Computed values

| Compound | Symmetry | Case | lab value | Functional | Remark | Result |
|---|---|---|---|---|---|---|
| wurtzite indium phosphide | - | (11-20) slab, slab thickness = 6.3 Å | InP (F-43m): ionisation energy 5.85 eV | DFT (PBE) | - | IP 5.48 eV |
| monoclinic NaBiO2 | C2/c | (0 0 1) slab, slab thickness = 4.8 Å | - | revPBE | - | IP 4.45 eV |
| monoclinic InGa3PSb3 | Pm | - | - | SCAN | - | calculated E_gap 0.00 eV |
| orthorhombic TiNbSi4 | Amm2 | (0 1 0) slab, slab thickness = 7.0 Å | - | DFT (PBEsol) | - | average distance from each atom to its closest neighbor 2.467 Å; film thickness (nucleus to nucleus) 5.742 Å; shortest interatomic distance d_min 2.371 Å |
| GeSi2N4 | Cc | neutral N vacancy (site 2 of 4), 28-atom cell | - | PBE+D3(BJ) | - | net magnetic moment of the simulation cell (spin only) 1 μB; largest on-site spin moment 0.252 μB |
| In3AlSe4 | P3m1 | - | - | vdW-DF2 | - | conduction-band effective mass 0.10 m_e |
| rhombohedral CdNiO2 | R-3m | neutral vacancy on the Cd sublattice (VCd), supercell of 32 atoms | - | DFT (PBE) | - | net magnetic moment of the simulation cell (spin only) 0.019 μB; largest on-site spin moment 1.487 μB |
| hexagonal ScInO3 | P63/mmc | neutral vacancy on the Sc sublattice (VSc), supercell of 30 atoms | - | DFT (PBEsol) | - | mean radial shift ⟨Δr⟩ of the defect's first neighbours (negative if inward) 0.048 Å; maximum host-atom displacement 0.096 Å |
| BaBi2O4 | - | nanosheet | - | rSCAN | - | IP 5.10 eV |
| monoclinic TiTaAl6 | C2/m | (0 1 0) slab, slab thickness = 7.6 Å | - | DFT (PBE) | - | DOS within ~0.2 eV of EF 0.624 states/eV per atom |
| orthorhombic TiTaO4 | Cmmm | (0 1 0) slab, slab thickness = 13.5 Å | - | DFT (PBEsol) | - | DOS within ~0.2 eV of EF 0.429 states/eV per atom; spin polarization around the Fermi energy 59.80 %; largest on-site spin moment 0.544 μB |
| monoclinic TiSnSe4 | P2/m | nanosheet, number of layers: 1 | - | DFT-LDA | - | DOS within ~0.2 eV of EF 0.217 states/eV per atom |
| orthorhombic PdCuSn2 | Pnnm | (0 1 0) slab, slab thickness = 14.1 Å | - | RPBE | doubtful: it includes the strain energy of another functional's geometry | surface energy 0.76 J m⁻² |
| monoclinic YTh3P8 | Pm | - | - | PET-OMat-S (machine-learned potential) | - | bulk elastic modulus 94 GPa |
| Ge5Si | P3m1 | (11-20) surface, 8.1 Å film, hydrogen-capped | - | PET-OMat-S (machine-learned potential) | - | surface energy γ relative to the bulk crystal and gas-phase H2 0.222 J m⁻² |
| rhombohedral Ti2CN | R-3m | - | - | r2SCAN+rVV10 | - | DOS within ~0.2 eV of EF 0.321 states/eV per atom; mean carrier speed at the Fermi energy 6.222 10⁵ m/s |